compound  system  functional  remark  result
free-standing (111) slab of monoclinic (P21/c) Hf0.5Zr0.5O2 with 5 cation layers  Hf and Zr in alternate planes, with 1 × (O added as a peroxide) on each face per 49 Å² cell  r2SCAN+rVV10  not checked against measurements  mean bond length of O bound to 2 cations (at the face with the higher vacuum level) 1.99 Å; mean Bader charge of O bound to 2 cations (at the face with the higher vacuum level) -1.23 e; mean bond length of O bound to 3 cations (at the face with the higher vacuum level) 2.13 Å; mean Bader charge of O bound to 3 cations (at the face with the higher vacuum level) -1.32 e; mean bond length of O bound to 4 cations (at the face with the higher vacuum level) 2.20 Å; mean Bader charge of O bound to 4 cations (at the face with the higher vacuum level) -1.35 e
free-standing (011) slab of polar orthorhombic (Pca21) HfO2 with 4 cation layers  polar axis c, bare  r2SCAN+rVV10  not checked against measurements; it may have no barrier to the lower form; only metastable  mean bond length of O bound to 2 cations (at the polarization's negative face) 2.00 Å; mean Bader charge of O bound to 2 cations (at the polarization's negative face) -1.25 e; mean bond length of O bound to 3 cations (at the polarization's negative face) 2.13 Å; mean Bader charge of O bound to 3 cations (at the polarization's negative face) -1.32 e
a free-standing (010) film of 4 cation layers cut from monoclinic (P21/c) ZrO2  bare  r2SCAN+rVV10  not checked against measurements; the film left that phase as it relaxed, and what it became depends on the search  mean bond length of O bound to 2 cations (at the surface) 1.99 Å; mean Bader charge of O bound to 2 cations (at the surface) -1.24 e; mean bond length of O bound to 4 cations (at the surface) 2.24 Å; mean Bader charge of O bound to 4 cations (at the surface) -1.38 e